Simulation summary

Compound  Case  Method  Remark  +1/0 trap level above the valence band edge of 4H-SiC [eV]
O vacancy near the SiO2/4H-SiC(1-100) interface  1.3 Å deep in the a-SiO2 layer measured from interface 1, bonded to 2 Si  r²SCAN  one site in one model; one charge is only metastable; not converged with the cell's size; the same calculation in HSE06 missed its lab check  -1.44